First-principles data

titanium disilicide in Fddd, freestanding 0.5 nm (111) film, a < b < c, 8 atomic layers thick, both surfaces Si-terminated, cut 0.28 Å above the next Si plane, T = 300 K, transport along [11̄0] by r2SCAN (remark: not checked against measurements; partly reconstructed from the ideal cut) → Sharvin conductance per unit width 2.14 G₀/nm, ballistic conductance normalised to cross-sectional area 0.334 ×10¹⁵ S/m², (G_bal/A)/(G_bal/A)_bulk 0.537, fraction of bulk conductivity at the same constant scattering time 0.273